[HSE06+D3] CO in Pnma, at 2 GPa: calculated energy band gap = 6.7 eV